DFT results

| formula | space group | case | method | energy relative to zinc blende [meV/atom] |
|---|---|---|---|---|
| hexagonal cadmium(II) telluride | - | - | r2SCAN | 3.15 |
| 6H-SiC | P63mc | started as P63mc (form 2) | LDA | -1.08 |